First-principles data

r2SCAN+rVV10 predicts that the reaction [C4H9S]* + MoF6 → F* + [C4H9S]MoF5* at a full inhibitor layer of butanethiol (bound by BuSH → C4H9S* + ½ H2; 5.9 per nm²) on clean molybdenum (110) surface (lateral cell area: 1.54 nm²) (remark: not checked against measurements) has a reaction energy before product desorption, relative to the separated reactants of -1.59 eV and a reaction energy between isolated reactants and isolated products of 2.26 eV.
transition-state theory on optB88-vdW//r2SCAN+rVV10 gives tricarbonyl(trimethylenemethane)ruthenium adsorbed on a full inhibitor layer of 1-octanethiol (bound by OctSH → C8H17S* + ½ H2; 5.6 per nm²), less one molecule per cell, on bare TiN(100) (1.78 nm² cell) (remark: not checked against measurements; its electronic state is in doubt; the reference layer relaxed to a lower form; with estimated vibrations) a common logarithm of k<sub>des</sub> in s⁻¹ for the molecularly adsorbed species leaving intact at 150 °C of 11.4 and a common logarithm of k<sub>des</sub> in s⁻¹ for the molecularly adsorbed species leaving intact at 250 °C of 12.6.
rev-vdW-DF2//r2SCAN+rVV10 predicts that the reaction Ru(tmm)(CO)3 → C7H5O3Ru* + H* (by C-H scission; Ru(tmm)(CO)3 = tricarbonyl(trimethylenemethane)ruthenium) on bare Cu(100) (1.01 nm² cell) (remark: not checked against measurements) has a reaction energy before product desorption, relative to the separated reactants of -0.10 eV.
transition-state theory on rev-vdW-DF2//r2SCAN+rVV10 gives tris(acetylacetonato)ruthenium adsorbed on a full inhibitor layer of butanethiol (bound by BuSH → C4H9S* + ½ H2; 5.7 per nm²) on bare Ru(0001) (1.57 nm² cell, gas at 10 Pa) (remark: not checked against measurements; with estimated vibrations) a lg θ<sub>eq</sub> for molecular adsorption at 250 °C, with no reactions considered of -9.9.
rev-vdW-DF2//r2SCAN+rVV10 gives bis(ethylcyclopentadienyl)ruthenium adsorbed on a full inhibitor layer of aniline (bound by aniline → aniline*; 3.3 per nm²), less one molecule per cell, on a-HfO<sub>2</sub> (F coverage: 6.7 nm⁻²) (lateral cell area: 1.19 nm²) (remark: not checked against measurements; one patch of a glass that a learned potential made; the slab has a lower form) an adsorption energy of the intact molecule, negative when bound of -0.97 eV.
rev-vdW-DF2//r2SCAN+rVV10 gives the reaction Ge-H* + MoO2Cl2 → Ge-(MoO2Cl2·H)* on 2×1-reconstructed Ge(100) with both atoms of each dimer terminated by one H apiece (lateral cell area: 1.28 nm²) (remark: not checked against measurements) a reaction energy before product desorption, relative to the separated reactants of -0.13 eV.
optB88-vdW//r2SCAN+rVV10 predicts that the reaction O-H* + MoCl5 → O-MoCl4* + HCl at a full inhibitor layer of ethanol (bound by EtOH + OH* → C2H5O* + H2O; 4.5 per nm²), less one molecule per cell, on m-ZrO<sub>2</sub>(-111) hydroxylated with 4.5 bridging OH nm⁻² (lateral cell area: 1.33 nm²) (remark: not checked against measurements) has an energy of the transition state with respect to the separated reactants of -1.64 eV, an activation barrier from the adsorbed state of 0.13 eV, a transition-state destabilization by the inhibitor (positive if raised), inhibited minus uninhibited surface at their respective best sites of 0.23 eV, a reaction energy before product desorption, relative to the separated reactants of -2.25 eV and a reaction energy between isolated reactants and isolated products of -1.82 eV.
transition-state theory on HSE06-D3(BJ)//r2SCAN+rVV10 predicts that tetrakis(dimethylamido)molybdenum adsorbed on a full inhibitor layer of bis(dimethylamino)dimethylsilane (bound by SiMe2(NMe2)2 + H* → SiC4H12N* + C2H7N; 2.1 per nm²), less one molecule per cell, on amorphous SiO<sub>2</sub> with 4.1×10¹⁴ OH/cm² (lateral cell area: 1.45 nm²) (remark: not checked against measurements; one patch of a glass that a learned potential made; the reference layer relaxed to a lower form; the slab has a lower form; with estimated vibrations) has a common logarithm of k<sub>des</sub> in s⁻¹ for the molecularly adsorbed species leaving intact at 150 °C of 10.0, a common logarithm of k<sub>des</sub> in s⁻¹ for the molecularly adsorbed species leaving intact at 250 °C of 11.7 and a common logarithm of k<sub>des</sub> in s⁻¹ for the molecularly adsorbed species leaving intact at 350 °C of 12.8.